{"formula": "Si(100)-(2×1), with one Cl on each dimer atom", "case": "etch step (*Si)2SnCl2 + Cl2(g) → (*Si)SnCl3 + *SiCl (Cl2 breaking the Sn-Si back bond; once the site has reacted with 1 Cl2; Sn in place of the reacting Si atom), 1.18 nm² cell", "xc": "HSE06-D3(BJ)//r2SCAN+rVV10", "remark": "not checked against measurements; includes the strain of a crowded layer", "adsorption energy before reaction (negative if bound) [eV]": -0.24}
{"formula": "(110) surface of germanium with every outermost atom terminated by a single hydrogen atom", "case": "etch step Br2(g) → Br (on a further Ge) + Br (on the site's own Ge), with the surface's Ge-Ge and Ge-Ge parted, and Ge-H formed (the first reaction of Br2 near the Ge-Ge chain bond of (*Ge)(*GeH)2GeH), 1.36 nm² cell", "xc": "HSE06-D3(BJ)//r2SCAN+rVV10", "remark": "not checked against measurements", "adsorption energy before reaction (negative if bound) [eV]": -0.37, "reaction energy (from the separated reactants to the product) [eV]": -0.66}
{"formula": "clean Si0.5Ge0.5(001)-(2×1), coherently strained to the Si lattice constant (−2.0%)", "case": "reaction BH3(g) → BH2* + H* (dissociative adsorption; BH2 goes to the Ge atom and H to the Si atom) at the two atoms of one dimer (bare Si and bare Ge), 2.36 nm² cell", "xc": "RPBE//r2SCAN+rVV10", "remark": "not checked against measurements; one random arrangement of the alloy", "adsorption energy before reaction (negative if bound) [eV]": -1.19}
{"formula": "α-cristobalite SiO2(101) with 4.9 single silanols per nm²", "case": "reaction O-WF5* + AlMe3 → O-WMeF4* + AlMe2F (ligand swap with a co-reactant; following O-H* + WF6 → O-WF5* + HF; the grafted W is bonded to one O of the surface), 1.63 nm² cell", "xc": "HSE06-D3(BJ)//r2SCAN+rVV10 with a ωB97M-V cluster correction", "remark": "not checked against measurements", "adsorption energy before reaction (negative if bound) [eV]": -1.09, "reaction energy (from the separated reactants to the separated products) [eV]": -0.47, "reaction energy (from the separated reactants to the adsorbed products, before desorption) [eV]": -0.71, "desorption energy of the gaseous product [eV]": 0.23}
{"formula": "bare monoclinic HfO2(-111)", "case": "reaction SiH3(NSi2H6) → SiH3* + NSi2H6* (dissociative adsorption), 1.31 nm² cell", "xc": "RPBE//r2SCAN+rVV10", "remark": "not checked against measurements", "adsorption energy before reaction (negative if bound) [eV]": 0.26, "reaction energy (from the separated reactants to the product) [eV]": -0.37}
{"formula": "β-Si3N4(0001) with 6.0 × 10^14 cm⁻² NH2 and 6.0 × 10^14 cm⁻² NH", "case": "etch step (*N)2SiF2 + HF(g) → (*N)SiF3 + *NH (HF breaking the Si-N back bond; once the site has reacted with 1 HF; the site also has a dative bond to *NH2), 1.50 nm² cell", "xc": "r2SCAN+rVV10", "remark": "not checked against measurements", "adsorption energy before reaction (negative if bound) [eV]": -0.89, "reaction energy (from the separated reactants to the product) [eV]": -1.04}
{"formula": "hydroxylated β-Ga2O3(010), with 5.8 terminal OH and 5.8 bridging OH per nm²", "case": "reaction O-H* + InCl3 → O-InCl2* + HCl (first ligand exchange), 1.37 nm² cell", "xc": "HSE06-D3(BJ)//r2SCAN+rVV10", "remark": "not checked against measurements; a more strongly bound state lies off this path", "adsorption energy before reaction (negative if bound) [eV]": -2.20}
{"formula": "m-WO3(001), clean surface", "case": "ligand transfer O* + SO2Cl2 → O-SO2Cl* + Cl*, which hands Cl to a top W atom (originally bonded to 5 O), 1.08 nm² cell", "xc": "RPBE//r2SCAN+rVV10", "remark": "not checked against measurements", "adsorption energy before reaction (negative if bound) [eV]": 0.33, "reaction energy (from the separated reactants to the product) [eV]": 0.87}
{"formula": "m-ZrO2(001), clean surface", "case": "etch step CH2F2(g) → CH2F (on 1 O and 1 Zr) + F (on 2 Zr), with the surface's Zr-O parted (CH2F2 breaking its C-F bond), 1.07 nm² cell", "xc": "ωB97M-V//r2SCAN+rVV10", "remark": "not checked against measurements; the surface is metastable, as it has a lower form", "adsorption energy before reaction (negative if bound) [eV]": -0.79, "reaction energy (from the separated reactants to the product) [eV]": -3.48}
{"formula": "hydroxyl-terminated α-Al2O3(0001), 15.3 bridging OH per nm²", "case": "reaction O-H* + Cu(dmap)2 → O-Cu(dmap)* + Hdmap (first ligand exchange; dmap = 1-dimethylamino-2-propoxo), 1.37 nm² cell", "xc": "RPBE//r2SCAN+rVV10", "remark": "not checked against measurements", "adsorption energy before reaction (negative if bound) [eV]": 0.72, "reaction energy (from the separated reactants to the separated products) [eV]": 0.80, "reaction energy (from the separated reactants to the separated products, at the best site found) [eV]": 0.70, "reaction energy (from the separated reactants to the adsorbed products, before desorption) [eV]": 1.58, "desorption energy of the gaseous product [eV]": -0.78}
{"formula": "bare (10-10)-oriented wurtzite ZnO surface", "case": "etch step SF4(g) → F (on 2 Zn) + SF3 (on 1 O) (SF4 breaking its S-F bond), 1.34 nm² cell", "xc": "RPBE//r2SCAN+rVV10", "remark": "not checked against measurements; the adsorbed state is a chemically bound adduct; the path starts from an adduct", "adsorption energy before reaction (negative if bound) [eV]": -0.48}
{"formula": "otherwise adsorbate-free AlN(10-10) surface", "case": "reaction H2O(g) + H* → OH* + H2(g) (exchange with a surface group; the molecule's H atom bonds to the surface group's H atom, and the rest of the molecule stays on the surface) at a surface Al atom, 1.23 nm² cell", "xc": "r2SCAN+rVV10", "remark": "not checked against measurements", "adsorption energy before reaction (negative if bound) [eV]": -1.58, "reaction energy (from the separated reactants to the separated products) [eV]": -1.22, "reaction energy (from the separated reactants to the adsorbed products, before desorption) [eV]": -1.48, "desorption energy of the gaseous product [eV]": 0.26}
{"formula": "clean InN (10-10) facet", "case": "reaction NH3(g) → NH2* + H* (dissociative adsorption; NH2 goes to the In atom and H to the N atom) at two top atoms that face each other across a trough (bare In and bare N), 1.61 nm² cell", "xc": "HSE06-D3(BJ)//r2SCAN+rVV10", "remark": "not checked against measurements", "adsorption energy before reaction (negative if bound) [eV]": -1.46, "reaction energy (from the separated reactants to the product) [eV]": -1.69}